Computed values

Formula, Case, Method, Result
gas-phase reaction HfCl4 + Si(OSiH3)3 → HfCl3 + SiCl(OSiH3)3, "second reactant: a molecular model of an E′ centre, which is a threefold Si with an unpaired electron; surface modeled: silica", ωB97X-D3(BJ), Hirshfeld partial charge on the Hf atom of the first product 0.57 e; Si-Cl bond length in the second product (bond formed by the reaction) 2.06 Å; Si–Cl Mayer bond order in the second product (new bond) 1.12; Hirshfeld atomic charge of silicon at the reaction centre in the second product 0.57 e
gas-phase abstraction reaction of HfCl₄ with CH₃ to give HfCl₃ and CH₃Cl, -, ωB97X-D3(BJ), Hirshfeld partial charge on the Hf atom of the first product 0.57 e; C-Cl bond length in the second product (bond formed by the reaction) 1.77 Å; C–Cl Mayer bond order in the second product (new bond) 0.97; Hirshfeld charge on C in the second product -0.08 e